First-principles data

Calculations on orthorhombic Co-Ni-Cu-Al compound CoNi₂CuAl₄ [Pmmm] with vdW-DF-C09 yield a density of states within about 0.2 eV of the Fermi energy of 0.479 states/eV per atom. With r²SCAN+SOC, we obtain for ZrNbRuC [P63mc] a density of states within about 0.2 eV of the Fermi energy of 0.511 states/eV per atom. Calculations on LaPdGe2Si [I4mm] (-1% biaxial strain in the (100) plane) with MS2 yield a density of states within about 0.2 eV of the Fermi energy of 0.270 states/eV per atom. Calculations on Ti3N [P6322] with rev-vdW-DF2 yield a density of states within about 0.2 eV of the Fermi energy of 0.624 states/eV per atom. Calculations on orthorhombic Nb-W compound NbW [Pmm2] with DFT (PBEsol) yield a density of states within about 0.2 eV of the Fermi energy of 0.920 states/eV per atom. With HISS+SOC, we obtain for L12 ZrAl3 [Pm-3m] (remark: doubtful: the k-mesh, or the interpolation on it, may be too coarse) a density of states within about 0.2 eV of the Fermi energy of 0.442 states/eV per atom and a Fermi-surface average of vF of 7.447 10⁵ m/s. Calculations on tetragonal V-Pd-Cu compound VPd₃Cu₂ [P4/mmm] with DFT (r2SCAN) yield a density of states within about 0.2 eV of the Fermi energy of 0.752 states/eV per atom, a direction-averaged Drude plasma frequency of 5.197 eV, an ab-plane unscreened plasma frequency of 5.619 eV, a free-carrier plasma energy in the c direction of 4.228 eV, a mean ρ0 × λ over crystal directions of 8.408 10⁻¹⁶ Ω m² and a ρλ figure of merit for basal-plane transport of 6.937 10⁻¹⁶ Ω m². With rMS-RPBEl, we obtain for Mo2RuNi [P4/mmm] a density of states within about 0.2 eV of the Fermi energy of 0.613 states/eV per atom and a Fermi-surface average of vF of 5.122 10⁵ m/s. With DFT (r2SCAN), we obtain for tetragonal Hf-Ag-Cu compound Hf₄AgCu [P4/mmm] a density of states within about 0.2 eV of the Fermi energy of 0.461 states/eV per atom, a direction-averaged Drude plasma frequency of 3.173 eV, an ab-plane unscreened plasma frequency of 3.462 eV, a free-carrier plasma energy in the c direction of 2.496 eV, a mean ρ0 × λ over crystal directions of 20.30 10⁻¹⁶ Ω m² and a ρλ figure of merit for basal-plane transport of 16.70 10⁻¹⁶ Ω m². With mBEEF, we obtain for cubic Nb-Pt-Ag compound Nb₆PtAg [Pm3̄] a density of states within about 0.2 eV of the Fermi energy of 1.111 states/eV per atom. With DFT (r2SCAN), we obtain for tetragonal CdAgSeF [P4/nmm] (lattice fixed to that of AgPbSeF) a density of states within about 0.2 eV of the Fermi energy of 0.152 states/eV per atom. With DFT (r2SCAN), we obtain for orthorhombic Sr-Pd-Pt-Ag compound SrPd₂Pt₂Ag [Imm2] a density of states within about 0.2 eV of the Fermi energy of 0.555 states/eV per atom. With AM05+SOC, we obtain for HfTiFe4 [F-43m] (remark: doubtful) a density of states within about 0.2 eV of the Fermi energy of 0.822 states/eV per atom, a largest single-site spin moment (m_max) of 1.901 μB and a max. abs. orbital moment on a single atom of 0.047 μB. Calculations on CoB [Cmcm] (+1.12% shear strain between [010] and [100]) with DFT (PBEsol) yield a density of states within about 0.2 eV of the Fermi energy of 0.350 states/eV per atom, a Fermi-surface average of vF of 3.228 10⁵ m/s, a strain energy of 0.471 meV per atom and a shear component of the stress tensor of 1.785 GPa. With r²SCAN+SOC, we obtain for tetragonal CuAu₂SbS₄ [I4̄2m] a density of states within about 0.2 eV of the Fermi energy of 0.348 states/eV per atom. Calculations on tetragonal MnCo₂AuN (manganese cobalt gold nitride) [P4/mmm] (lattice fixed to that of MnCo₂CuN) with DFT (r2SCAN) yield a density of states within about 0.2 eV of the Fermi energy of 0.485 states/eV per atom, an electron spin polarization in an energy window around EF of -53.21 % and a largest single-site spin moment (m_max) of 3.239 μB. With rMS-RPBEl, we obtain for tetragonal Ba-Ag-Pt-Au compound BaAg₂PtAu [I4mm] (lattice fixed to that of BaMg₂PtAu) a density of states within about 0.2 eV of the Fermi energy of 0.340 states/eV per atom. Calculations on hexagonal Ti-In-Sn compound Ti₆InSn₂ [P6̄2m] with DFT (PBEsol) yield a density of states within about 0.2 eV of the Fermi energy of 0.819 states/eV per atom, a Hill shear modulus of 43.04 GPa, a Hill-averaged Young's modulus of 115.0 GPa, an elastic stiffness constant C11 of 173.9 GPa, an elastic stiffness constant C12 of 102.6 GPa and an elastic stiffness constant C13 of 95.77 GPa. Calculations on orthorhombic Au₂Si (gold silicide) [Cmc2₁] with DFT (r2SCAN) yield a density of states within about 0.2 eV of the Fermi energy of 0.119 states/eV per atom and a total-energy difference E − E_Fm3̄m of 8.46 meV per atom. With DFT (LDA), we obtain for orthorhombic La-Zn-Cu compound La₂ZnCu [Amm2] a density of states within about 0.2 eV of the Fermi energy of 1.073 states/eV per atom and a Fermi-surface average of vF of 2.689 10⁵ m/s. Calculations on cubic Ti-Mo-Cr compound Ti₂MoCr [Fm3̄m] with DFT (r2SCAN) (remark: not the ground state) yield a density of states within about 0.2 eV of the Fermi energy of 0.851 states/eV per atom, a Fermi-surface average of vF of 3.291 10⁵ m/s, an electron spin polarization in an energy window around EF of -39.87 % and a largest single-site spin moment (m_max) of 3.183 μB. Calculations on rhombohedral Sc₂GeS [R3̄m] with DFT (r2SCAN) yield a density of states within about 0.2 eV of the Fermi energy of 0.223 states/eV per atom and a Fermi-surface average of vF of 5.170 10⁵ m/s. Calculations on tetragonal Ti-Fe compound Ti₄Fe [I4/m] (at 3 GPa) with hybrid DFT (HSE06) yield a density of states within about 0.2 eV of the Fermi energy of 0.839 states/eV per atom. With DFT (PBEsol), we obtain for hexagonal Ta-Ni-Ga compound TaNiGa [P6̄m2] a density of states within about 0.2 eV of the Fermi energy of 0.757 states/eV per atom, a Fermi-surface average of vF of 2.869 10⁵ m/s, a Hill shear modulus of 95.03 GPa, a Hill-averaged Young's modulus of 246.3 GPa, an elastic stiffness constant C11 of 346.2 GPa and an elastic stiffness constant C12 of 149.0 GPa. With DFT (LDA), we obtain for Sn3TeS2Se3 [P3m1] a density of states within about 0.2 eV of the Fermi energy of 0.168 states/eV per atom. With DFT (r2SCAN), we obtain for RhPdCuAl [F-43m] (+3% biaxial strain in the (111) plane, other dimensions held) a density of states within about 0.2 eV of the Fermi energy of 0.266 states/eV per atom, a Fermi-surface average of vF of 6.585 10⁵ m/s, a strain energy of 31.21 meV per atom and an average in-plane stress (tensile positive) of 11.62 GPa. With DFT (LDA), we obtain for Mg2Y [I4/mmm] a density of states within about 0.2 eV of the Fermi energy of 0.893 states/eV per atom, a Fermi-surface average of vF of 4.207 10⁵ m/s, a Hill shear modulus of 25.47 GPa, a Hill-averaged Young's modulus of 63.72 GPa, an elastic stiffness constant C11 of 67.38 GPa and an elastic stiffness constant C12 of 23.62 GPa. With hybrid DFT (HSE06), we obtain for NaCl-type LaO (ε_biax = +1.5% in the (001) plane) a density of states within about 0.2 eV of the Fermi energy of 0.415 states/eV per atom and a Fermi-surface average of vF of 8.744 10⁵ m/s. With DFT (r2SCAN), we obtain for orthorhombic ordered BaHf₀.₅Ti₀.₅RhAs₂ [C222] (lattice fixed to that of Ba₂HfTiRh₂P₄) a density of states within about 0.2 eV of the Fermi energy of 0.393 states/eV per atom. Calculations on Co2C [Pnnm] (-1.5% biaxial strain in the (001) plane) with DFT (PBEsol) yield a density of states within about 0.2 eV of the Fermi energy of 0.888 states/eV per atom, a strain energy of 5.784 meV per atom and an average in-plane stress (tensile positive) of -7.223 GPa. Calculations on monoclinic Ir-Cu-Al compound IrCuAl₄ [C2/m] with r²SCAN+SOC yield a density of states within about 0.2 eV of the Fermi energy of 0.264 states/eV per atom. Calculations on rhombohedral Al₂Ga₃N₃P₂ [R3m] with AM05 yield a density of states within about 0.2 eV of the Fermi energy of 0.070 states/eV per atom.